Simulation summary

We ran r²SCAN+U on a neutral Cr vacancy in Cr2O3 (R-3c) (Cr-rich) and found that its defect formation enthalpy ΔH_f is 6.86 eV. We ran DFT (r2SCAN) on a neutral O vacancy in IrMoO6 (P21/c) (site 4e at 0.18 0.21 0.47, O-rich) and found that its defect formation enthalpy ΔH_f is 1.47 eV.